r²SCAN ΔSCF on r²SCAN+rVV10 geometries gives a surface Cu atom (bonded to 9 Cu, and to Mo of the adsorbate; 0.2 Å below the adsorbate-free surface's top heavy atom) beside the adsorbed product of the step MoF6 → MoF5* + F* on bare Cu(111) (coverage 1.14 per nm²) (remark: its lab check passed, but had no case like this; may be in another magnetic state; the product may have lower forms) a core-level Cu 2p3/2 binding energy (from the Fermi level, calibrated to one measured line) of 932.47 eV, a core-level Cu 2p3/2 binding-energy shift (relative to the substrate's own line) of -0.34 eV, an initial-state part of the Cu 2p3/2 shift (relative to the substrate's own line) of 0.10 eV and a final-state (screening) part of the Cu 2p3/2 shift (relative to the substrate's own line) of -0.44 eV.